Simulation summary

Task: estimate the HSE06 on r²SCAN+rVV10 geometries result for a polar o-phase (Pca21) HfO₂ (010) film with 4 layers of metal ions and vacuum on both sides (c as the polar axis, unpassivated) (remark: not checked against measurements; it may have no barrier to the lower form; only metastable; the k-mesh can miss a band edge).
Answer: ionisation energy (mean of both faces) 8.16 eV, electron affinity (mean of both faces) 2.78 eV and theoretical band gap (counting any surface states) 5.4 eV

Q: What does r²SCAN+rVV10 give for a substrate-free ZrO₂ film 5 cation layers thick, cut parallel to the (1̄11) plane of the monoclinic P21/c crystal (with 6 adsorbed H₂O per face in a 44 Å² surface unit cell) (remark: the same calculation in HSE06 missed its lab check; some molecules are loosely bound and turn easily; sensitive to the arrangement of H; the k-mesh can miss a band edge)?
A: The ionisation energy (from the bulk band edge, mean of both faces) is 6.29 eV.

Task: estimate the r²SCAN+rVV10 result for a free-standing (111) slab of nonpolar orthorhombic (Pbcn) Hf₀.₅Zr₀.₅O₂ with 5 cation layers (indices in the a, b, c = 4.9, 5.7, 5.2 Å setting, Hf/Zr alternating plane by plane, after adsorption of 2 H₂O per side per 48 Å² cell) (remark: the same calculation in HSE06 missed its lab check; sensitive to the arrangement of H; the k-mesh can miss a band edge).
Answer: ionisation energy (from the bulk band edge, face with the higher vacuum level) 7.81 eV and ionisation energy (from the bulk band edge, face with the lower vacuum level) 7.64 eV